First-principles data

Task: estimate the TASK result for interstitial H near the interface of amorphous HfO2 on amorphous In3GaZn2O8 (0.1 Å into the amorphous HfO2 from interface 2, bonded to 1 O at charge +1, bonded to 1 Hf + 1 In at charge -1) (remark: one site in one model; one charge is only metastable; the same calculation in HSE06 missed its lab check).
Answer: transition level above valence band of amorphous In3GaZn2O8 (+1/0) 4.80 eV

Task: estimate the HSE06 result for oxygen vacancy near the a-Al2O3/a-In3GaZn2O8 interface (site in the amorphous In3GaZn2O8 film, 1.4 Å off interface 2, bonds to 1 gallium, 2 indium and 1 zinc) (remark: one site in one model; one charge is only metastable; the glass itself may hold the carrier; not converged with the cell's size; a lower structure may be missing; this method missed its lab check).
Answer: transition level above valence band of amorphous In3GaZn2O8 (+2/+1) 2.54 eV, transition level below conduction band of amorphous In3GaZn2O8 (+2/+1) -0.28 eV, transition level above valence band of amorphous Al2O3 (+2/+1) 3.04 eV and transition level below conduction band of amorphous Al2O3 (+2/+1) 2.39 eV